crystal & symmetry & system & method & remark & result \\
\hline
ordered Sn0.25Si0.75 & P-4m2 & - & GGA-PBEsol & without LO-TO splitting & ω_max(Γ) 455 cm^-1 \\
GaZnZrHf & I-4m2 & - & HSE & - & theoretical band gap Eg 0.00 eV \\
Cd6Te5Se & Cm & biaxial ε∥ = +0.75%, (010) plane & r²SCAN & - & V/N 34.4 Å3/atom \\
Na2CdI4 & I-42m & - & B3LYP+SOC & - & c33 6.87 GPa; c44 2.87 GPa; Hill-averaged Poisson ratio 0.333; speed of sound (longitudinal, polycrystalline) 1.584 km/s; polycrystalline shear wave velocity 0.793 km/s; Debye temperature from elastic constants 71.01 K \\
ordered Hg0.25Zn0.75Te & P-43m & - & PET-OMAD-S (machine-learned potential) & without LO-TO splitting & ω_max(Γ) 179 cm^-1 \\
Ca2ZnWO6 & I4/m & - & GGA-PBEsol & doubtful & electron effective mass 2.29 m_0 \\
Pd2CaPSb & I4mm & - & GGA-PBEsol & - & incompressibility 99 GPa \\
Sr2CaInN3 & P4/mmm & - & GGA-PBEsol & - & heat of formation -0.52 eV/atom \\
ZnRuY & P-6m2 & - & PET-OMAD-S (machine-learned potential) & - & min. optical phonon freq. at Γ (imag. as negative) 103.6 cm^-1 \\
ordered EuS0.25Se0.5Te0.25 & Cmmm & - & GGA-PBEsol & - & speed of sound (longitudinal, polycrystalline) 3.680 km/s; polycrystalline shear wave velocity 2.220 km/s; Debye temperature from elastic constants 243.0 K \\
Al2AgV & P4/mmm & - & AM05 & doubtful & Fermi-surface average of vF 3.776 10⁵ m/s \\
ordered In0.25Ga0.75Te0.5S0.5 & P3m1 & - & HSE06+D3(BJ) & - & electron effective mass 0.18 m_0 \\